According to rev-vdW-DF2, an ordered monolayer of the phosphonic acid C6H2F5O3P (R-PO(OH)2 → RPO3H* + ½ H2, R = pentafluorophenyl) on pristine Ir(111) (2.62 molecules/nm², 1 per cell) (remark: this kind of calculation missed its lab check; such tilts were far too large) has a tilt of the tails from the surface normal of 19 degrees. At the r2SCAN level, pentatungsten trisilicide (W5Si3) (#140) (W5Si3 structure, under uniaxial tensile stress along [110]) shows a stiffness of the softest long-wavelength acoustic wave (at 7.5% tensile strain) of 51.0 GPa and a stiffness of the softest long-wavelength acoustic wave (at 10% tensile strain) of 9.8 GPa. At the optB88-vdW//rev-vdW-DF2 level, the reaction Al(C2H5)2(dmap)* → Al(C2H5)2* + dmap* on Al-terminated θ-CuAl2(001) (dmap: 1-dimethylamino-2-propoxide) (remark: the same calculation in rev-vdW-DF2 missed its lab check; no saddle, and the path may rise further) shows an energy of the proposed path's top above the adsorbed reactant of 0.64 eV and an energy of the proposed path's top relative to the gas-phase reactant of -1.29 eV. At the r2SCAN level, Si on As's site next to a vacancy of As in zinc-blende GaAs (F-43m) (charge +2, Cs symmetry, atom: the defect's Si, with 4 Ga as neighbours) shows a single-atom (Einstein) wavenumber (stiffest axis, with all other atoms held) of 381 cm-1, a single-atom (Einstein) wavenumber (middle axis, with all other atoms held) of 370 cm-1 and a single-atom (Einstein) wavenumber (softest axis, with all other atoms held) of 300 cm-1. According to HISS + one-dimensional multiphonon theory with HSE06 coupling, a complex of nitrogen at the oxygen position and magnesium at the zinc position (NO–MgZn) in IGZO (InGaZnO4) (#10) (ordered cation arrangement, at the O site with 2 Ga and 2 Zn nearest neighbours, mean distance 1.99 Å, net magnetization 2 μB in charge state +3 and 1 μB in charge state +2, metastable structure in charge state +3) (remark: one charge is never the lowest (negative U); the pair isn't bound at some charges; other routes probably dominate; depends on where the coupling is taken; such values missed their lab check badly, and real capture can be far faster) has a direct multiphonon capture cross-section at 300 K (electron capture at charge +3) of 1.2e-15 cm². At the r2SCAN+rVV10 level, the etch step H2O2(g) → H2O (near the surface, with no covalent bond to it) + O (on the site's own Si and its neighbour Si), with the surface's Si-Si (the named bond) parted (the first reaction of H2O2 near the Si-Si chain bond of (*Si)(*SiH)2SiH) on slab of Si(110) whose top-layer atoms are each capped with one H (1.25 nm² surface cell) shows a change in the cell's outward dipole (at the transition state, from the surface before the step) of -0.04 e Å, a Hirshfeld charge of the reacting Si atom (at the transition state) of 0.11 e and a change in the cell's outward dipole (with the products adsorbed, from the surface before the step) of -0.06 e Å. According to rev-vdW-DF2, the band of the symmetric N-C stretch of CH3 bonded to N (one mode per cell) at the reacting site after the step SiMe3(NMe2) → SiMe3* + NMe2* on bare monoclinic HfO2 (-111) slab (cell area 1.3 nm²) (remark: the product may have lower forms) has a mean length of the stretching bonds of 1.482 Å. According to rev-vdW-DF2, Al(CH3CH(CH2)CH3)2(ad) → Al(CH3CH(CH2)CH3)(ad) + CH3CH(CH2)CH3(ad) on RuAl(110) (Al/Ru-terminated) has a Al-C distance in the transition state (breaking bond) of 2.50 Å, a magnitude of the transition state's imaginary frequency (rigid slab) of 53 cm-1, a net Bader charge on the adsorbate in the transition state of 0.70 e and a zero-point correction to the forward barrier of 0.01 eV. At the HSE06 level, an adatom of Cr on free-standing monolayer 1T-HfS2 (remark: such sites, shapes and spins missed their lab check) shows a distance from the Cr atom to its nearest neighbour, S (charge -1) of 2.34 Å, a height of the Cr atom above the sheet's outer atomic plane (charge -1) of 0.93 Å, a Bader charge of the Cr atom (charge -1) of 0.88 e, a distance from the Cr atom to its nearest neighbour, S (charge -2) of 2.33 Å, a height of the Cr atom above the sheet's outer atomic plane (charge -2) of 0.89 Å and a Bader charge of the Cr atom (charge -2) of 0.84 e. According to r2SCAN on r2SCAN+rVV10 geometries, an O atom (in Cl2OW; bonded to W, and to Rh of the surface) of reacted WOCl4 (split into Cl2OW (on Rh) and 2 × Cl (on Rh)) on pristine Rh(111) (adsorbed at an areal density of 1.01/nm²) (remark: other products may be lower) has a Bader charge of O (ground state) of -0.87 e, a Bader charge of O (with the core hole, counting its charge) of -0.62 e and an adsorbate's gain of Bader electrons with the core hole (which overstates the charge transfer) of 0.89. According to HSE06 on r2SCAN geometries, an In atom (bonded to 5 O; 2.84 Å from the defect) at an O vacancy (charge +2; the missing O was bonded to 3 In; nearest metals In at 2.4 Å, In at 2.6 Å, In at 2.8 Å, In at 2.8 Å and Ga at 2.9 Å) in indium gallium oxide (amorphous, 3 In per 1 Ga) (remark: such values missed their lab check, which had only other elements; a learned potential made the glass) has a quadrupole coupling C_Q of ¹¹⁵In of 283 MHz. According to rev-vdW-DF2, an ordered monolayer of the alcohol C10H5F17O (R-OH → RO* + H*, R = 1H,1H,2H,2H-perfluorodecyl, H* on a surface anion) on uncovered (110) surface of GeO2 with the rutile structure (2.24 molecules/nm², 2 per cell) (remark: sensitive to the slab's thickness) has a number of gauche bonds in the tails of 1 per cell, a mean number of bonds to the surface of 1 per molecule and a mean bond length from the molecule's O to the surface's Ge of 1.86 Å. According to B2GP-PLYP-D3(BJ)//ωB97X-D3(BJ), the gas-phase dissociation IrCp(vtms)(CO) → IrCp(CO) + SiMe3(vinyl) (vtms: vinyltrimethylsilane) (remark: not checked against measurements; a ground state's spin is unsure) has a bond dissociation energy at 0 K of 3.05 eV. According to rev-vdW-DF2, Hf(CH3O)(MeCp)2(CH3) adsorbed on Hf/N-terminated HfN(100) has a Hf-H bond length within the adsorbate of 2.31 Å, a longest C-C bond length within the adsorbate of 1.50 Å, a Hf-O bond length within the adsorbate of 2.18 Å and a C-O bond length within the adsorbate of 1.42 Å. According to optB88-vdW//rev-vdW-DF2, the reaction Ru(Me-amd)2(CO)2(g) → Ru(s) + 2 CH3CHNCH3(g) + CH2NH(g) + HCN(g) + 2 CO(g) (Me-amd: N,N'-dimethylacetamidinate) (remark: this method missed its lab check, putting depositions too far uphill) has an electronic reaction energy of 4.84 eV, a reaction free energy with each gas at 1 bar (200 °C) of 0.77 eV, a reaction free energy with each gas at 1 bar (300 °C) of 0.01 eV and a reaction free energy with each gas at 1 bar (400 °C) of -0.74 eV. At the r2SCAN level, an O atom (bonded to 2 Ga and 1 Zn; 3.88 Å from the defect) at interstitial H (charge -1; as a hydroxyl; nearest metals Ga at 2.3 Å, In at 2.7 Å, In at 2.8 Å, In at 3.1 Å and Ga at 3.2 Å) in amorphous InGaZnO_x (In/Ga/Zn molar ratio 2/3/1) (remark: such values missed their lab check; a learned potential made the glass; it may ionize in a larger cell; metals trap two of the electrons, and in HSE06 such forms are almost never as stable as charge +1) shows a quadrupole coupling C_Q of ¹⁷O of 5.35 MHz and a field-gradient asymmetry η of 0.51. According to LAK on r2SCAN geometries, an H atom (of a hydroxyl; nearest O at 0.980 and 1.96 Å; its O has Ga at 1.92 Å (which has 5 O), In at 2.08 Å (5 O)) at interstitial H (charge +1; as a hydroxyl; nearest metals Zn at 2.3 Å, Ga at 2.5 Å, In at 2.6 Å, In at 3.4 Å and In at 3.4 Å) in amorphous InGaZnO_x (In/Ga/Zn molar ratio 4/1/1) (remark: such values missed their lab check, which had only other elements; a learned potential made the glass; includes a lasting rearrangement of the glass) has a quadrupole coupling C_Q of ²H of 0.243 MHz and a field-gradient asymmetry η of 0.09. According to r2SCAN, a Zn atom (bonded to 4 O; 3.95 Å from the defect) at an O vacancy holding two H (charge +2; as one H on metal and a hydroxyl; the missing O was bonded to 2 Ga and 1 Zn; nearest metals Zn at 1.7 Å, Ga at 1.8 Å, Ga at 3.0 Å, Ga at 3.1 Å and Ga at 3.6 Å) in gallium zinc oxide (amorphous, 1 Ga per 1 Zn) (remark: not checked against measurements; a learned potential made the glass; includes a lasting rearrangement of the glass; without the cell's charged background, about 0.2 eV higher per unit of positive charge; with the core hole its sign may differ) has an initial-state Zn 1s binding-energy shift (relative to its element's mean in the defect-free film) of -0.31 eV and an initial-state Zn 1s binding-energy shift (relative to the same atom without the defect) of -0.12 eV. According to PBEsol, the band of the umbrella of CH3 bonded to N (mixed with the antisymmetric deformation of CH3 bonded to N; 6 modes per cell) at the reacting site after the step Ge-H* + Hf(NMe2)4 → Ge-Hf(NMe2)3* + HNMe2 on fully H-covered Ge(111) surface (one terminal H per first-layer Ge) (cell area 1.2 nm²) (remark: not checked against measurements; the product may have lower forms) has an infrared intensity (per cell, field normal to the surface) of 8.1 km/mol. At the HSE06+D3(BJ) level, an O vacancy near the a-Al2O3/monolayer-MoS2 interface (site in the amorphous Al2O3 film, 3.7 Å off interface 1, CN = 3 (Al)) (remark: one site in one model; one charge is only metastable; includes a wider rearrangement of the stack; the defect moves or rebonds away from this site; not converged with the cell's size; a lower structure may be missing; this method missed its lab check) shows a transition level above valence band of amorphous Al2O3 (+2/0) of 3.86 eV and a transition level below conduction band of amorphous Al2O3 (+2/0) of 1.58 eV. At the r2SCAN-D4//ωB97X-D3(BJ) level, the gas-phase dissociative electron attachment e⁻ + AsH(OiPr)2 → AsH(OiPr)⁻ + OiPr (remark: not checked against measurements) shows a thermochemical threshold energy at 0 K of 1.98 eV. According to r2SCAN+rVV10 on rev-vdW-DF2 geometries, an ordered monolayer of the sulfonic acid C18H38O3S (R-SO3H → RSO3* + H*, R = octadecyl, H* on a surface anion) on bare GaN(10-10) (remark: this kind of calculation missed its lab check) has a packing density with the lowest energy per molecule (out of 2.43, 3.04 and 4.06) of 2.43 molecules/nm². According to PBE0-D3(BJ)/SMD//B3LYP-D4, neutral Si–N hydrolysis of Si(OH)3-NHSiH3 (Si3N4 cluster model) in water (without additional explicit water molecules, etchant 1 mol L⁻¹, direct path (no adduct)) (remark: this method missed its lab check; the change with temperature is unreliable; ωB97M-V's Si-N barriers are far below those from measured etch rates) has a log10 of the Eyring rate per bond in s⁻¹ (80 °C, in pure water) of -6.9 and a log10 of the Eyring rate per bond in s⁻¹ (160 °C, in pure water) of -4.0. According to HSE06 ΔSCF on r2SCAN geometries, a complex of gallium at the silicon position and chlorine at the carbon position (GaSi–ClC) in 4H-silicon carbide (#186) (4H polytype, charge 0, on the Si site with 4 C at 1.89 to 1.90 Å and the C site with 4 Si at 1.88 to 1.90 Å, atom: Si with 3 C at 1.85 Å and 3 Si at 2.48 to 2.50 Å, 2.6 Å from the defect) (remark: such values missed their lab check; the frozen core may make Si's shifts 10 to 20% too large) has a core-level Si 2p binding-energy shift (relative to the same site in the perfect crystal) of -1.22 eV and a core-level Si 2p binding-energy shift (relative to the mean over Si's sites in the perfect crystal) of -1.24 eV.